DFT results

[r2SCAN+rVV10] ZnGa2As2 (space group P6_3/mmc, No. 194): magnetic moment = 0.00 μB per atom
[r2SCAN+rVV10] YB3O6 (space group P-1): density = 3.81 g/cm³, energy above competing phases = 6 meV/atom, cohesive energy = 7.05 eV/atom
[r2SCAN+rVV10] CrRhS3 (space group P21/m): volume = 17.0 Å³ per atom
[r2SCAN+rVV10] PdTa2O6 (space group Immm, No. 71): magnetic moment = 0.00 μB per atom
[DFT (PBEsol)] LaFe2Ge2 (space group I4/mmm): density = 7.89 g/cm³, energy above competing phases = -9 meV/atom, states at Fermi level = 0.71 per eV per atom
[PBEsol+DMFT at 600 K with a fixed double counting] Ti15FeC15N (space group R-3m, No. 166), double counting: fixed, bands: pbesol, kelvin: 600: magnetic ions' share of the states at the poorer edge of the gap by DMFT, taken as 0 if there is no gap or a wide band sets it = 0.00 %
[DFT (r2SCAN)] BiGaO3 (space group R-3, No. 148): density = 7.01 g/cm³, energy above competing phases = 66 meV/atom, cohesive energy = 4.36 eV/atom
[DFT (r2SCAN)] WFe2Co9Ga4 (space group P4/mmm, No. 123): shear modulus = 101 GPa, Young's modulus = 259 GPa